DFT results

cubic BP, at a pressure of 5 GPa
functional: PBEsol
conduction-band effective mass: 0.31 m₀
experimental value: BP (zincblende, F-43m) at ambient pressure: electron mass = 0.67 m_e (300 K)

rutile MgF2 in P42/mnm, tetragonal
functional: LAK
conduction-band effective mass: 0.52 m₀

CaMg2Sb2 in P-3m1, trigonal
functional: PBEsol+D3(BJ)
conduction-band effective mass: 0.30 m₀

YInN2 in P3m1, trigonal
functional: LDA
conduction-band effective mass: 0.12 m₀